Q: What does rVV10 give for Zn2Al2S2Se3 (P-3m1)?
A: The lowest optical phonon at the zone centre (negative if imaginary) is -72.24 cm⁻¹.

Task: estimate the DFT (r2SCAN) result for MgO (Fm-3m) ([001]–[110] shear strain: +3%).
Answer: lowest optical phonon at the zone centre (negative if imaginary) 397.2 cm⁻¹

Q: What does DFT (PBEsol) give for ZrNi2Si2 (I4/mmm) ((110) biaxial strain, ε = -2.25%)?
A: The lowest optical phonon at the zone centre (negative if imaginary) is 161.6 cm⁻¹.

Q: What does DFT (PBEsol) give for CaIrCuSi2 (I-4m2)?
A: The lowest optical phonon at the zone centre (negative if imaginary) is 130.7 cm⁻¹, the resistivity from phonons at 300 K (in the basal plane) is 13.42 μΩ cm, the resistivity from phonons at 300 K (along c) is 16.27 μΩ cm, the electron-phonon coupling constant λ is 0.309 and the electrons' mean free path at 300 K is 9.399 nm.